Computed values

monoclinic Ta6CAsN4 (Pm), +1% uniaxial strain parallel to [100] by GGA-PBE → N(E) within ~0.4 eV of EF 0.210 states/eV per atom, E_strain 0.957 meV atom⁻¹, σ (uniaxial, tension positive) 2.478 GPa
trigonal LiPdGaF6 (P-31c) by SCAN → N(E) within ~0.4 eV of EF 0.565 states/eV per atom
hexagonal NaSb3O9 (P6/mmm) by GGA-PBEsol → N(E) within ~0.4 eV of EF 0.518 states/eV per atom
trigonal PtSb2 (P-3m1) by optB86b-vdW → N(E) within ~0.4 eV of EF 0.483 states/eV per atom
monoclinic TiMo5N6 (C2/m) by PBEsol+SOC → N(E) within ~0.4 eV of EF 0.400 states/eV per atom
orthorhombic Co2RuPtSi8 (Pmm2) by r²SCAN → N(E) within ~0.4 eV of EF 0.346 states/eV per atom
orthorhombic CdSn5Se6 (Cmm2), +1% uniaxial strain parallel to [010] by r²SCAN+rVV10 → N(E) within ~0.4 eV of EF 0.126 states/eV per atom
MnTe (Cmcm), +2.4% uniaxial strain along [010], other dimensions held by GGA-PBE → N(E) within ~0.4 eV of EF 0.505 states/eV per atom, largest atomic spin magnetic moment 4.226 μB [observed: unstrained MnTe (NiAs type, P63/mmc): ordered moment = 5 μB (for Mn)]